Calculated properties

Sn3SeTe2 (11-20) surface [P-3m1], t_film = 6.7 Å by r2SCAN (remark: doubtful: it includes the strain energy of another functional's geometry) -> γ_surf 0.46 J m-2
D019 Ni3Sn (0001) surface, t_film = 4.2 Å by r2SCAN (remark: doubtful: it includes the strain energy of another functional's geometry) -> γ_surf 1.50 J m-2
Pb2CdS2Se (10-10) surface [P-3m1], t_film = 3.6 Å by LDA (remark: doubtful: it includes the strain energy of another functional's geometry) -> γ_surf 0.65 J m-2
HfZrO4 [P21], (001) surface, 5.2 Å film by PET-OMAD-S (machine-learned potential) -> γ_surf 2.22 J m-2
WIrO4 [P21/c], (001) surface, 5.2 Å film by LDA (remark: doubtful: it includes the strain energy of another functional's geometry) -> γ_surf 1.18 J m-2
YScInN3 (0 1 0) surface [Imm2], t_film = 9.5 Å by PBE -> γ_surf 0.87 J m-2
ordered Zn0.5Cd0.5Te (1 1 0) surface [I-42d], t_film = 8.9 Å by PBE (remark: doubtful: it includes the strain energy of another functional's geometry) -> γ_surf 0.21 J m-2
CaCdF4 (1 0 0) surface [C2/m], t_film = 6.2 Å by PBEsol -> γ_surf 0.40 J m-2